{"compound": "monoclinic CoCu4Al5(100)", "space_group": "C2/m", "system": "20.0 Å film", "method": "PBEsol", "surface energy [J m⁻²]": 1.9}
{"compound": "cubic Sr2InSn(110)", "space_group": "Fm-3m", "system": "5.6 Å film", "method": "mBEEF", "remark": "doubtful: it includes the strain energy of another functional's geometry", "surface energy [J m⁻²]": 0.5}
{"compound": "trigonal Mg2Ir3Sb(10-10)", "space_group": "P-3m1", "system": "7.7 Å film", "method": "rev-vdW-DF2", "remark": "doubtful: it includes the strain energy of another functional's geometry", "surface energy [J m⁻²]": 1.7}
{"compound": "TiVAs", "space_group": "P4/nmm", "system": "(100) surface, 10.6 Å film", "method": "PBEsol", "surface energy [J m⁻²]": 2.2}
{"compound": "Mg2NF", "space_group": "I41/amd", "system": "(110) surface, 8.9 Å film", "method": "HSE06", "surface energy [J m⁻²]": 2.2}
{"compound": "cubic HfZrMoIr(110)", "space_group": "F-43m", "system": "4.6 Å film", "method": "r2SCAN+SOC", "remark": "doubtful: it includes the strain energy of another functional's geometry", "surface energy [J m⁻²]": 2.3}
{"compound": "rhombohedral MgLa2NbO6(11-20)", "space_group": "R-3", "system": "11.4 Å film", "method": "HSE06", "remark": "doubtful: it includes the strain energy of another functional's geometry", "surface energy [J m⁻²]": 0.7}
{"compound": "L12 VCo3(311)", "system": "4.2 Å film", "method": "PBEsol", "remark": "doubtful: the cells may differ in a second way, such as a distortion that only some of them made, so their differences needn't come from the stated change", "surface energy [J m⁻²]": 3.4}
{"compound": "tetragonal TiMoC(110)", "space_group": "I41md", "system": "6.0 Å film", "method": "HSE06", "remark": "doubtful: it includes the strain energy of another functional's geometry", "surface energy [J m⁻²]": 3.0}
{"compound": "rhombohedral Nb2W5(10-11)", "space_group": "R-3m", "system": "7.6 Å film", "method": "SevenNet-0 (machine-learned potential)", "surface energy [J m⁻²]": 3.9}
{"compound": "Mg3RhCu2In3", "space_group": "P-62m", "system": "(10-10) surface, 13.1 Å film", "method": "MACE-MPA-0 (machine-learned potential)", "surface energy [J m⁻²]": 0.7}
{"compound": "trigonal ordered Rb0.5K2.5As(11-20)", "space_group": "P3m1", "system": "5.8 Å film", "method": "PET-OMAD-S (machine-learned potential)", "surface energy [J m⁻²]": 0.2}
{"compound": "tetragonal Ag2CuSnTe4(100)", "space_group": "I-42m", "system": "6.1 Å film", "method": "PBEsol", "surface energy [J m⁻²]": 0.5}
{"compound": "monoclinic PdAu2Zn6(100)", "space_group": "C2/m", "system": "8.3 Å film", "method": "LDA", "remark": "doubtful: it includes the strain energy of another functional's geometry", "surface energy [J m⁻²]": 1.6}
{"compound": "monoclinic Ag2CdSiSSe3(010)", "space_group": "Cm", "system": "8.2 Å film", "method": "PET-OMat-S (machine-learned potential)", "surface energy [J m⁻²]": 0.3}
{"compound": "trigonal Pt4Cu3Al3(11-20)", "space_group": "P3m1", "system": "6.2 Å film", "method": "HSE06", "remark": "doubtful: it includes the strain energy of another functional's geometry", "surface energy [J m⁻²]": 1.3}